Simulation summary

Within r2SCAN+U, CuLuO3 (110) in Cmc21 is found to have a work function of 5.46 eV.

The (0001) surface of NiCo3Te8 in P-3m1 (no spin) was studied in r2SCAN, where its work function equals 4.98 eV.

Within r2SCAN, the (100) surface of La5As4H in I4/m is found to have a work function of 2.78 eV.

AlW2B2 (111) in Cmmm was studied in PBEsol, where its work function equals 4.72 eV.

Within r2SCAN, AlFe2B2 (041) in Pbam is found to have a work function of 4.77 eV.

Within r2SCAN, Fe3WC (110) in P4/mmm is found to have a work function of 4.78 eV.

Within r2SCAN, Fe7Nb4Zr2 (01-15) in R-3m is found to have a work function of 3.87 eV.

Within r2SCAN+rVV10, AgSbTe (111) in P2/c is found to have a work function of 4.85 eV.

IrMnSi (111) in Pnma was studied in r2SCAN, where its work function equals 4.52 eV.

FeLuGe2 (061) in Cmcm (no spin) was studied in PBEsol, where its work function equals 4.41 eV.

Within r2SCAN, MnTh2YC3 (211) in P4/mmm is found to have a work function of 2.73 eV.

Within r2SCAN, the (212) surface of Mn2FeIr in P4/mmm is found to have a work function of 4.37 eV.

Within r2SCAN+rVV10, Sn2MgSb2 (0001) in R-3m is found to have a work function of 4.21 eV.

The (103) surface of Mn2CuGa in P4/mmm was studied in r2SCAN, where its work function equals 4.29 eV.

Within r2SCAN, the (001) surface of Ba2Fe3PdGe4 in P42/mcm is found to have a work function of 1.38 eV.

Cr2GeN (110) in Cmcm was studied in r2SCAN, where its work function equals 4.04 eV.

Ga2Rh2La (112) in P4/nmm was studied in r2SCAN, where its work function equals 3.84 eV.

The (100) surface of NdNiSb in F-43m (no spin) was studied in r2SCAN, where its work function equals 3.34 eV.

NiCo3Fe4 (100) in P2/m was studied in r2SCAN, where its work function equals 4.87 eV.

MnNbSi (112) in Pnma was studied in r2SCAN, where its work function equals 4.40 eV.

Zn2PtSc (331) in Fm-3m was studied in r2SCAN, where its work function equals 3.73 eV.

Within r2SCAN, WVB2 (110) in I41md is found to have a work function of 4.68 eV.

Within r2SCAN, VNb6Ge (221) in Pm-3 is found to have a work function of 3.80 eV.

Within PBEsol, the (11-22) surface of Mg3Co2Ru in P-3m1 is found to have a work function of 3.41 eV.